Computed values

* A-lanthana, Sr substitutional on La complexed with a missing O atom, net charge +1, at the O lattice position having 4 La atoms 2.37 to 2.45 Å away: r2SCAN (remark: such values missed their lab check, which had only other elements) initial-state La 3d core-level shift (CLS) in binding energy vs. pristine bulk, mean over 3 atoms 3.2 Å from the defect centre 0.04 eV, La 3d E_B(defective) − E_B(pristine) in the initial-state picture for an atom 4.0 Å from the defect centre 0.11 eV, initial-state La 3d core-level shift (CLS) in binding energy vs. pristine bulk, mean over 2 atoms 4.7 Å from the defect centre 0.03 eV, La 3d E_B(defective) − E_B(pristine) in the initial-state picture for an atom 5.0 Å from the defect centre 0.11 eV